Computed values

Task: estimate the PBE result for monoclinic SiO2 (P21).
Answer: lattice constant a 5.033 Å, lattice constant b 8.415 Å, lattice constant c 5.112 Å, density 2.117 g/cm³, mean distance to the nearest neighbour 1.631 Å and β of the conventional cell 119.5 °
In the lab, SiO2 (hexagonal quartz-like) shows a density of 2.65 g/cm³.